{"compound": "baddeleyite-type HfO2", "system": "complex formed by substitutional calcium on the hafnium site and substitutional tungsten on the hafnium site (Ca_Hf–W_Hf), charge +1, spin 1/2, about C1 symmetry, nucleus: Ca with 7 O at 2.22 to 2.43 Å, part of the defect, 2.27 Å from the atom with the most spin", "method": "r2SCAN on HSE06 geometries", "remark": "this charge is never the stable one", "⁴³Ca quadrupolar coupling constant C_Q [MHz]": -1.74, "net spin within the atom's Voronoi cell [electrons]": -0.001}
{"compound": "bixbyite O3Y2", "system": "complex formed by substitutional calcium on the yttrium site and substitutional germanium on the yttrium site (Ca_Y–Ge_Y), charge +1, spin 1/2, on the Y site with 6 O at a mean 2.28 Å and the Y site with 6 O at a mean 2.28 Å, about C1 symmetry, nucleus: Ca with 6 O at 2.32 to 2.60 Å, part of the defect, 2.38 Å from the atom with the most spin", "method": "PBEsol on HSE06 geometries", "⁴³Ca quadrupolar coupling constant C_Q [MHz]": -4.21, "net spin within the atom's Voronoi cell [electrons]": -0.004}
{"compound": "alpha-Al2O3", "space_group": "R-3c", "system": "C on Al's site next to Ca on Al's site, charge +1, spin 1/2, about C1 symmetry, nucleus: Ca with 6 O at 2.08 to 2.34 Å, part of the defect, 2.08 Å from the atom with the most spin", "method": "PBEsol on HSE06 geometries", "remark": "a lower, rearranged state exists", "⁴³Ca quadrupolar coupling constant C_Q [MHz]": -4.85, "net spin within the atom's Voronoi cell [electrons]": 0.015}
{"compound": "wurtzite AlN", "system": "complex formed by substitutional calcium on the aluminum site and substitutional zirconium on the aluminum site (Ca_Al–Zr_Al), charge -1, spin 1/2, about Cs symmetry, nucleus: Ca with 4 N at 2.19 to 2.26 Å, part of the defect, 3.23 Å from the atom with the most spin", "method": "r2SCAN on HSE06 geometries", "⁴³Ca quadrupolar coupling constant C_Q [MHz]": -1.24, "net spin within the atom's Voronoi cell [electrons]": 0.030}
{"compound": "wurtzite GaN", "space_group": "P6_3mc", "system": "complex formed by substitutional aluminum on the gallium site and substitutional calcium on the gallium site (Al_Ga–Ca_Ga), charge +1, spin 1, about C1 symmetry, nucleus: Ca with 4 N at 2.19 to 2.27 Å, part of the defect, 2.27 Å from the atom with the most spin", "method": "r2SCAN on HSE06 geometries", "remark": "the sign means little, as η is near 1", "⁴³Ca quadrupolar coupling constant C_Q [MHz]": -2.65}